* Ge₃Ru₄Si₃ in C2, no. 5, neutral Si(Ru) (site 3 of 5), pure-element reservoirs, 40-atom supercell: GGA-PBEsol energy of formation 3.29 eV
* S₄SnY₅ in I4/m, no. 87, (1 1 0)-oriented surface, 12.5 Å thick film: r2SCAN+D3(BJ)-ATM computed energy gap 0.00 eV
* Al₅CoY in P4/mmm, no. 123, neutral Al(Co), pure-element reservoirs, 28-atom supercell: GGA-PBEsol energy of formation 2.66 eV
* NiPt₂Zn in P4/mmm, no. 123: TM mean density of states in a window of roughly ±0.4 eV centred on EF 0.899 states/eV per atom
* ScPdNiSi3 in C2/m, Ag substituting for Pd, 1 in 8: HSE mean density of states in a window of roughly ±0.4 eV centred on EF 0.304 states/eV per atom
* Cd₂STe₃Zn₂ in Pm, no. 6: HSE12s computed maximum gap around the Fermi energy 1.697 eV, computed energy gap between occupied and unoccupied states 1.697 eV
* Co₅ScZr₄ in P4/mmm, no. 123, (1 1 0)-oriented surface, 8.9 Å thick film: r²SCAN specific surface energy 1.99 J/m^2
* BaMgO₈Se₂ in R-3, no. 148: MACE-MPA-0 (machine-learned potential) enthalpy of formation -1.69 eV per atom
* Ga₂In₄P₅Sb in C2, no. 5: GGA-PBEsol electron band mass 0.04 m0
* CuTe₄Zr₂ in I4₁/amd, no. 141: HSE mean density of states in a window of roughly ±0.4 eV centred on EF 0.400 states/eV per atom
* NiO₆Sr₂Ta in I4/m, no. 87, La(Sr), 1 in every 8 substituted: HSE mean density of states in a window of roughly ±0.4 eV centred on EF 0.074 states/eV per atom, spin polarisation near the Fermi level 100 %, total magnetization of the cell 5 μ_B, largest local spin magnetic moment μ_spin 1.246 μ_B
* Sb₄Te₃ in R-3m, no. 166, Y(Sb) (6-fold site), 1 in every 16 substituted: HSE computed energy gap between occupied and unoccupied states 0.111 eV
* S₂SeSn₂Te in Pm, no. 6, freestanding sheet, 1-layer: v2-sregTM (remark: doubtful: the gap is so narrow that the bands may be crossed or inverted) computed energy gap 0.13 eV
* Pb₄S₃Se in Pmmm, no. 47, neutral S(Se), 32 atoms/cell: LDA computed energy gap between occupied and unoccupied states 0.179 eV
* Na3AlAs2 in Ibam, neutral Al vacancy, 48-atom cell: HISS (remark: doubtful) computed maximum gap around the Fermi energy 0.630 eV, computed energy gap between occupied and unoccupied states 0.630 eV
* Cu2InAlS4 in Fmm2: HSE strong optical absorption onset E_onset at 10 μm⁻¹ 3.432 eV, spectral reflectance at 589 nm 19.05 %, 589 nm refractive index 2.542, extinction coefficient k at 589 nm 0.124, 193 nm refractive index 2.444, extinction coefficient k at 193 nm 1.619